formula, space group, theory, mean electron effective mass [electron masses]
ordered K0.5Na0.5Li3PbO4, "P1, triclinic", r2SCAN+rVV10, 0.46